Calculated properties

When a neutral O vacancy in corundum-type V2O3 (R-3c) (40-atom cell) is calculated with r2SCAN meta-GGA, the density of states within about 0.4 eV of the Fermi energy is 0.583 states/eV per atom, the total spin magnetic moment of the cell is 0.002 μ_B and the maximum atom-resolved spin moment is 1.360 μ_B. When C15 TaCo<sub>2</sub> (Fd-3m, No. 227) is calculated with DFT-LDA, the density of states within about 0.4 eV of the Fermi energy is 1.475 states/eV per atom, the spin polarisation of the electronic states near the Fermi level is -5.51 % and the maximum atom-resolved spin moment is 0.179 μ_B. We ran DFT (PBEsol) on W substituting for Hf in HfTiN2 (C2/m) (12.5% W) and found that its density of states within about 0.4 eV of the Fermi energy is 0.383 states/eV per atom. When a Ta-for-W substitution (site 3 of 3) in W<sub>3</sub>Mo<sub>2</sub>N<sub>5</sub> (Cm, No. 8) (11.1% Ta substitution) is calculated with r2SCAN meta-GGA, the density of states within about 0.4 eV of the Fermi energy is 0.494 states/eV per atom. When ZrTi<sub>2</sub>N<sub>3</sub> (P-3m1, No. 164) is calculated with r2SCAN meta-GGA, the density of states within about 0.4 eV of the Fermi energy is 0.378 states/eV per atom. We ran revPBE on HfMoCN (P3m1, No. 156) and found that its density of states within about 0.4 eV of the Fermi energy is 0.365 states/eV per atom. When a Ga-for-Si substitution (site 4 of 6) in IrPdSi<sub>2</sub> (Pmm2, No. 25) (8.33% Ga substitution) is calculated with r2SCAN meta-GGA, the density of states within about 0.4 eV of the Fermi energy is 0.287 states/eV per atom. When BaSi<sub>6</sub> (Cmcm, No. 63) is calculated with DFT-LDA, the density of states within about 0.4 eV of the Fermi energy is 0.306 states/eV per atom. We ran DFT (PBE) on a neutral vacancy on the Al sublattice (site 5 of 5) in WMoAl<sub>10</sub> (P312, No. 149) (36-atom supercell) (remark: doubtful: the average over energy may be far from the value at the Fermi level itself, and can even change the other way) and found that its density of states within about 0.4 eV of the Fermi energy is 0.286 states/eV per atom. We ran DFT (PBEsol) on NaLiTi<sub>4</sub>O<sub>8</sub> (F-43m, No. 216) and found that its density of states within about 0.4 eV of the Fermi energy is 0.330 states/eV per atom and its energy relative to the composition-weighted average of LiTi<sub>2</sub>O<sub>4</sub> and NaTi<sub>2</sub>O<sub>4</sub> in their I41/amd forms is 7.469 meV/atom. We ran r2SCAN meta-GGA on an Al-for-Sn substitution (next to 3 Ge and 1 Si) in Sn<sub>2</sub>SiGe<sub>3</sub> (P3m1, No. 156) (1 out of 8) and found that its density of states within about 0.4 eV of the Fermi energy is 0.139 states/eV per atom. We ran revPBE on Au<sub>3</sub>CdPb (P3m1, No. 156) and found that its density of states within about 0.4 eV of the Fermi energy is 0.333 states/eV per atom.